| Crystal | Symmetry | Case | Theory | Remark | Energy of substitution [eV] |
|---|---|---|---|---|---|
| monoclinic FeAsO4 | - | nickel on the iron site (Ni_Fe), 1 out of 8 | AM05 | not the ground state; doubtful: it includes the strain energy of another functional's geometry | 2.04 |
| CsRbAg2HfSe4 | #3 | tantalum on the hafnium site (Ta_Hf), 1 out of 4 | HSE | doubtful: it includes the strain energy of another functional's geometry | 2.70 |
| Sr3Cu2O5 | #71 | fluorine on the oxygen site (F_O) (site 2 of 3), 1 out of 25 | SevenNet-0 (machine-learned potential) | - | -1.78 |
| BaAg3In4 | P4/mmm | Cs substituting for Ba, 1 in 4 | WC | doubtful: it includes the strain energy of another functional's geometry | 1.63 |